First-principles data

beta-gallia, S substitutional on O (S(O)), charge +3, spin 1/2, on the O site with 3 Ga at a mean 1.91 Å, about C1 symmetry, nucleus: O with 3 Ga at 1.86 to 1.98 Å, 2.7 Å from the atom with the most spin by r2SCAN on HSE06 geometries (remark: this charge is never the stable one) → ¹⁷O NQCC 3.75 MHz, Voronoi atomic spin population ρ 0.087 electrons
baddeleyite-type hafnium dioxide, Os substitutional on Hf (Os(Hf)), charge -3, spin 1/2, about C1 symmetry, nucleus: O with 3 Hf at 2.05 to 2.14 Å, 3.21 Å from the atom with the most spin by r2SCAN on HSE06 geometries (remark: this charge is never the stable one) → ¹⁷O NQCC 0.82 MHz, Voronoi atomic spin population ρ 0.006 electrons
baddeleyite (zirconium oxide), Be substitutional on Zr (Be(Zr)), charge -1, spin 1/2, about C1 symmetry, nucleus: O with 3 Zr at 2.10 to 2.20 Å and 1 O at 2.19 Å, 2.19 Å from the atom with the most spin by r2SCAN on HSE06 geometries (remark: this charge is never the stable one) → ¹⁷O NQCC -5.52 MHz, Voronoi atomic spin population ρ 0.327 electrons